Ge4 H1, 2D sheet, H → Br in the outermost H layer; DFT (PBE); mean distance to the nearest neighbour 2.427 Å; height between the outermost atoms 15.45 Å; distance from a replaced site to the nearest atom of the rest of the film 2.334 Å
Ga1 In2 Sb3 (Imm2, No. 44), (010) face, 13.5 Å thick; r2SCAN meta-GGA; mean distance to the nearest neighbour 2.730 Å; distance between the film's outermost nuclei 11.74 Å; shortest distance between two atoms 2.672 Å
InTe (P-6m2), sheet, 2 layers; PBE+D3(BJ); mean distance to the nearest neighbour 2.815 Å; height between the outermost atoms 14.29 Å; mean spacing of the layers 8.704 Å
epsilon-gallium telluride, 2D sheet, 1 ML; PBE+D3(BJ); mean distance to the nearest neighbour 2.565 Å; height between the outermost atoms 5.019 Å; lattice constant a 4.075 Å
Ag1 Mo1 (P2$_{1}$/m, No. 11), (010) face, 10.2 Å thick; DFT (PBEsol); mean distance to the nearest neighbour 2.544 Å; distance between the film's outermost nuclei 8.451 Å; shortest distance between two atoms 2.352 Å
thortveitite-type magnesium pyroarsenate, (110) face, 10.3 Å thick; DFT (PBE); mean distance to the nearest neighbour 1.776 Å; distance between the film's outermost nuclei 9.627 Å; shortest distance between two atoms 1.700 Å
TiO$_{2}$ (titanium dioxide) (Pnma, No. 62), (001) face, 9.0 Å thick; DFT (PBEsol); mean distance to the nearest neighbour 1.837 Å; distance between the film's outermost nuclei 7.718 Å; shortest distance between two atoms 1.782 Å
Ge3 Ir1 La1 (I4mm, No. 107), (100) face, 4.4 Å thick; r2SCAN meta-GGA; mean distance to the nearest neighbour 2.607 Å; distance between the film's outermost nuclei 2.906 Å; shortest distance between two atoms 2.454 Å
Al1 Ga1 In1 P3 (Imm2, No. 44), (010) face, 4.0 Å thick; DFT (PBE); mean distance to the nearest neighbour 2.345 Å; distance between the film's outermost nuclei 3.459 Å; shortest distance between two atoms 2.302 Å
AlB2-type hafnium diboride (P6/mmm, No. 191), (11$\bar{2}$0) face, 10.9 Å thick; DFT (PBEsol); mean distance to the nearest neighbour 2.008 Å; distance between the film's outermost nuclei 9.504 Å; shortest distance between two atoms 1.725 Å
wurtzite cadmium oxide, (10$\bar{1}$0) face, 6.2 Å thick; DFT-LDA; mean distance to the nearest neighbour 2.078 Å; distance between the film's outermost nuclei 4.380 Å; shortest distance between two atoms 2.062 Å
Cu3Se2 (P-421m), (100) surface, 12.5 Å film; DFT (PBEsol); mean distance to the nearest neighbour 2.352 Å; distance between the film's outermost nuclei 12.25 Å; shortest distance between two atoms 2.293 Å
Pd2GeSi (Pmc21), (010) surface, 18.8 Å film; DFT (PBE); mean distance to the nearest neighbour 2.471 Å; distance between the film's outermost nuclei 17.68 Å; shortest distance between two atoms 2.373 Å
TiTa2W3 (P2/m), (100) surface, 11.2 Å film; DFT (PBE); mean distance to the nearest neighbour 2.665 Å; distance between the film's outermost nuclei 9.897 Å; shortest distance between two atoms 2.478 Å
δ-tungsten mononitride (P$\bar{6}$m2, No. 187), (11$\bar{2}$0) face, 7.1 Å thick; DFT-LDA; mean distance to the nearest neighbour 2.101 Å; distance between the film's outermost nuclei 5.483 Å; shortest distance between two atoms 2.056 Å
Bi3SbTe6 (Cm), sheet, 2 layers; PBE+D3(BJ); mean distance to the nearest neighbour 3.061 Å; height between the outermost atoms 17.68 Å; mean spacing of the layers 10.14 Å
Al3 Au1 La1 (I4mm, No. 107), (100) face, 6.6 Å thick; DFT (PBE); mean distance to the nearest neighbour 2.725 Å; distance between the film's outermost nuclei 4.665 Å; shortest distance between two atoms 2.482 Å
Pb3 S2 Se1 (I4/mmm, No. 139), (110) face, 9.1 Å thick; DFT (PBE); mean distance to the nearest neighbour 2.943 Å; distance between the film's outermost nuclei 6.138 Å; shortest distance between two atoms 2.881 Å
B3 N2 P1 (P3m1, No. 156), (11$\bar{2}$0) face, 6.9 Å thick; DFT (PBEsol); mean distance to the nearest neighbour 1.588 Å; distance between the film's outermost nuclei 6.738 Å; shortest distance between two atoms 1.457 Å
HfTiO4 (P2/c), (001) surface, 5.1 Å film; DFT (PBE); mean distance to the nearest neighbour 1.865 Å; distance between the film's outermost nuclei 4.206 Å; shortest distance between two atoms 1.789 Å
Hf1 N3 Zr2 (Immm, No. 71), (001) face, 14.4 Å thick; DFT (PBEsol); mean distance to the nearest neighbour 2.207 Å; distance between the film's outermost nuclei 12.61 Å; shortest distance between two atoms 2.141 Å
Mo1 Nb1 S4 (C2/m, No. 12), 2D sheet, 2-layer slab; PBE+D3(BJ); mean distance to the nearest neighbour 2.418 Å; height between the outermost atoms 9.102 Å; mean spacing of the layers 5.953 Å
Mo3 O12 W1 (Cm, No. 8), 2D sheet, 2-layer slab; rev-vdW-DF2; mean distance to the nearest neighbour 1.778 Å; height between the outermost atoms 13.55 Å; mean spacing of the layers 7.207 Å
RuIr (P-6m2), (11-20) surface, 6.8 Å film; DFT (PBEsol); mean distance to the nearest neighbour 2.575 Å; distance between the film's outermost nuclei 5.151 Å; shortest distance between two atoms 2.573 Å
zinc-blende niobium nitride (F$\bar{4}$3m, No. 216), (110) face, 6.7 Å thick; DFT (PBE); mean distance to the nearest neighbour 1.997 Å; distance between the film's outermost nuclei 5.283 Å; shortest distance between two atoms 1.944 Å
As1 Cd1 Cl1 Mg1 (P3m1, No. 156), (11$\bar{2}$0) face, 8.8 Å thick; r2SCAN meta-GGA; mean distance to the nearest neighbour 2.517 Å; distance between the film's outermost nuclei 7.543 Å; shortest distance between two atoms 2.462 Å
ZrSiO4 (F-43m), (110) surface, 11.7 Å film; DFT (PBEsol); mean distance to the nearest neighbour 1.674 Å; distance between the film's outermost nuclei 11.03 Å; shortest distance between two atoms 1.543 Å
MnP (manganese phosphide), thin film exposing the (001) face, thickness ≈ 9 Å, B substituted for the outermost P; DFT (PBE); mean distance to the nearest neighbour 2.167 Å; height between the outermost atoms 6.660 Å; distance from a replaced site to the nearest atom of the rest of the film 2.068 Å
Al2 Ga1 Sb3 (Imm2, No. 44), (010) face, 6.5 Å thick; DFT (PBEsol); mean distance to the nearest neighbour 2.666 Å; distance between the film's outermost nuclei 4.882 Å; shortest distance between two atoms 2.663 Å
C1 Ge1 Si2 (Pmn2$_{1}$, No. 31), (100) face, 8.5 Å thick; DFT (PBEsol); mean distance to the nearest neighbour 1.997 Å; distance between the film's outermost nuclei 8.114 Å; shortest distance between two atoms 1.805 Å
Li2AgSn (Fm-3m), (110) surface, 9.2 Å film; DFT (PBE); mean distance to the nearest neighbour 2.866 Å; distance between the film's outermost nuclei 7.852 Å; shortest distance between two atoms 2.861 Å
α-tungsten trioxide (P4/ncc, No. 130), (100) face, 5.2 Å thick; r2SCAN meta-GGA; mean distance to the nearest neighbour 1.754 Å; distance between the film's outermost nuclei 4.843 Å; shortest distance between two atoms 1.695 Å